Simulation summary

- Ag<sub>3</sub>Br<sub>2</sub>Cl<sub>2</sub> [P-1]: vdW-DF2 average DOS within approximately ±0.2 eV of the Fermi level 0.864 states/eV per atom, G<sub>VRH</sub> 5.56 GPa, VRH Young's modulus 15.49 GPa, ν<sub>H</sub> 0.393, aggregate compressional wave velocity V<sub>P</sub> 2.569 km/s, transverse elastic wave velocity in the polycrystal 1.077 km/s